DFT results

crystal	system	method	remark	thermochemical threshold at 0 K [eV]
gas-phase ion-pair formation e⁻ + LaH(NHMe)2 → La(NHMe)2⁺ (rearranged) + H⁻ + e⁻	-	PBE0-D3(BJ)//ωB97X-D3(BJ)	not checked against measurements	6.85
electron-impact fragmentation of WClBr gas into the cation WBr⁺ and the atomic anion Cl⁻	-	ωB97M-V//ωB97X-D3(BJ)	not checked against measurements; a ground state's spin is unsure	8.77
gas-phase dissociative electron attachment e⁻ + Ti(OMe)4(OH2) → Ti(OMe)4⁻ + H2O	-	B2GP-PLYP-D3(BJ)//ωB97X-D3(BJ)	not checked against measurements	0.17
SiBrI⁺ formation from gas-phase SiHBrI (e⁻ + SiHBrI → SiBrI⁺ + H + 2e⁻)	-	B2GP-PLYP-D3(BJ)//ωB97X-D3(BJ)	not checked against measurements	10.89
the gas-phase dissociative ionization e⁻ + GeH2FCl → GeH2F⁺ + Cl + 2 e⁻	-	B2GP-PLYP-D3(BJ)//ωB97X-D3(BJ)	not checked against measurements	12.38
dissociative electron attachment to gas-phase C2H3Cl producing CHCl⁻ and CH2	parent molecule: chloroethylene	B2GP-PLYP-D3(BJ)//ωB97X-D3(BJ)	not checked against measurements	5.81
the gas-phase dissociative ionization e⁻ + SiHF2Cl → SiHF2⁺ + Cl + 2 e⁻	-	B2GP-PLYP-D3(BJ)//ωB97X-D3(BJ)	not checked against measurements	13.28
the gas-phase ion-pair formation e⁻ + As(iPr)Cl2 → As(iPr)Cl⁺ + Cl⁻ + e⁻	-	ωB97M-V//ωB97X-D3(BJ)	not checked against measurements	7.63
the gas-phase dissociative ionization e⁻ + SiClBrI2 → SiClI2⁺ + Br + 2 e⁻	-	B2GP-PLYP-D3(BJ)//ωB97X-D3(BJ)	not checked against measurements	10.98
gas-phase dissociative ionization e⁻ + HfCp2F2 → HfCp2F + F⁺ + 2 e⁻	-	r2SCAN-D4//ωB97X-D3(BJ)	not checked against measurements	23.77
the gas-phase ion-pair formation e⁻ + SO3 → SO2⁺ + O⁻ + e⁻	-	ωB97M-V//ωB97X-D3(BJ)	not checked against measurements	14.33
dissociative electron attachment to gas-phase ZnCl(OCH2CF3) producing ZnCl⁻ and OCH2CF3	-	B2GP-PLYP-D3(BJ)//ωB97X-D3(BJ)	not checked against measurements	1.66
process BOCl2(g) + e⁻ → BCl2(g) + O⁺(g) + 2e⁻	-	ωB97M-V//ωB97X-D3(BJ)	not checked against measurements; unsure, as CCSD(T) disagrees	19.70
gas-phase negative ion formation via e⁻ + IrOCl4 → IrCl4⁻ + O	-	ωB97M-V//ωB97X-D3(BJ)	not checked against measurements; unsure, as CCSD(T) disagrees	-1.96
gas-phase dissociative electron attachment e⁻ + HfF(NMe2) → HfF + NMe2⁻	-	ωB97M-V//ωB97X-D3(BJ)	not checked against measurements	3.36
dissociative electron ionisation of an isolated ReH molecule (products: Re, H⁺, 2 e⁻)	-	ωB97M-V//ωB97X-D3(BJ)	not checked against measurements	15.55
the gas-phase dissociative ionization e⁻ + InH2(OMe) → InH(OMe)⁺ + H + 2 e⁻	-	ωB97M-V//ωB97X-D3(BJ)	not checked against measurements	9.95
the gas-phase dissociative electron attachment e⁻ + HfCl(OH)2 → Hf(OH)2⁻ + Cl	-	ωB97M-V//ωB97X-D3(BJ)	not checked against measurements	4.93
electron-impact fragmentation of ReF6 gas into the cation ReF5⁺ and the atomic anion F⁻	-	CCSD(T)//ωB97X-D3(BJ)	not checked against measurements; some of this molecule's thresholds have a large triples correction	10.93
gas-phase dissociative ionization e⁻ + Sn(OH)(Me-amd) → Sn(Me-amd) + OH⁺ + 2 e⁻	Me-amd: N,N'-dimethylacetamidinato	ωB97M-V//ωB97X-D3(BJ)	not checked against measurements	16.91
gas-phase ion-pair formation e⁻ + SiH3Ph → SiH3⁻ + Ph⁺ + e⁻	-	PBE0-D3(BJ)//ωB97X-D3(BJ)	not checked against measurements	10.92
gas-phase dissociative ionization e⁻ + GeH2Me2 → GeH2Me + CH3⁺ + 2 e⁻	-	r2SCAN-D4//ωB97X-D3(BJ)	not checked against measurements	13.26
the gas-phase dissociative electron attachment e⁻ + TaH2Cl2 → TaHCl2⁻ + H	-	B2GP-PLYP-D3(BJ)//ωB97X-D3(BJ)	not checked against measurements; a ground state's spin is unsure	1.93
the gas-phase dissociative ionization e⁻ + Mo(iPr)Cl5 → Mo(iPr)Cl4 + Cl⁺ + 2 e⁻	-	r2SCAN-D4//ωB97X-D3(BJ)	not checked against measurements	14.76